Computed values

Within DFT (LDA), La2Co2Ge2N in C2/m is found to have a DOS near EF (about ±0.2 eV) of 0.890 states/eV per atom. A sheet of InGeTe3 in P-31m (4 layers) was studied in HSE12, where its calculated lowest direct bandgap equals 1.382 eV. A free-standing 2D crystal of Hf2TaS4Se2 in C2/m (1 layer) was studied in r2SCAN+D3(BJ), where its work function equals 5.20 eV. Within HSE06+BSE, MgSbSe3 in R-3 is found to have a median of the optical transition energies of 4.707 eV. Within DFT-r2SCAN, tellurium replacing boron (Te_B) in AgBC4N4 (silver tetracyanoborate) in P-43m (1 in 4) (remark: doubtful: the cell isn't fully relaxed) is found to have a total magnetic moment per cell of 1 Bohr magnetons and a maximum atom-resolved spin moment of 0.209 Bohr magnetons. A neutral N vacancy (site 3 of 5) in Ga2Al3N5 in R3m (40-atom cell, from the pure elements) was studied in MACE-MPA-0 (machine-learned potential), where its ΔEf equals 3.61 eV. Lead replacing thallium (Pb_Tl) (site 1 of 2) in Tl2HgGeBr6 in R3 (1 in 6) was studied in DFT-PBEsol, where its cell length a equals 7.582 Å, its unit cell dimension c equals 19.91 Å, its mean distance between the dopant and its 6 nearest neighbours equals 3.044 Å and its relative change in volume per atom equals 4.028 %. Within HSE12s, bromine replacing selenium (Br_Se) (next to 3 Ag and 1 Cr) in SrAgCrSe3 in P2_1/m (8.33% Br) is found to have a calculated gap between the highest occupied and lowest unoccupied levels of 1.119 eV, a total magnetic moment per cell of 13 Bohr magnetons and a maximum atom-resolved spin moment of 3.771 Bohr magnetons. Lithium replacing gallium (Li_Ga) in FeCo5Ga2 in I4/mmm (1 in 8) was studied in DFT-r2SCAN, where its DOS near EF (about ±0.4 eV) equals 0.519 states/eV per atom, its degree of spin polarisation around EF equals -40.79 %, its total magnetic moment per cell equals 43.14 Bohr magnetons and its maximum atom-resolved spin moment equals 3.047 Bohr magnetons. the Ca3TaN3(001) surface in Cmcm (7.6 Å film) was studied in N12, where its ionization energy equals 2.82 eV. Within DFT-PBEsol, a (110) film of Pt4Pd5Zn4 (about 14 Å thick (on the ordered crystal's own axes), with Ni for the outermost Pt) is found to have a DOS near EF (about ±0.2 eV) of 0.824 states/eV per atom and a degree of spin polarisation around EF of -28.00 %. The (110) surface of KAgC2 in P4/mmm (6.0 Å film) was studied in r2SCAN+rVV10, where its CBM depth below vacuum equals 2.29 eV. Within SG4, the (11-20) surface of RaGaAs in P3m1 (6.5 Å film) is found to have an ionization energy of 2.86 eV. Within DFT (LDA), Zr3PdZn8 in Cm is found to have a DOS near EF (about ±0.4 eV) of 0.617 states/eV per atom. A neutral molybdenum-on-selenium antisite defect (Mo_Se) (site 1 of 4) in WTiMo2Se8 in Imm2 (24-atom cell, from the pure elements) was studied in r2SCAN+rVV10 (remark: doubtful: the cells may differ in a second way, such as a distortion that only some of them made, so their differences needn't come from the stated change), where its ΔEf equals 3.82 eV. Within DFT-PBEsol, Sr2Ag6Sn in P-3m1 is found to have a lowest zone-centre optic mode frequency (negative when imaginary) of 59.00 cm^-1.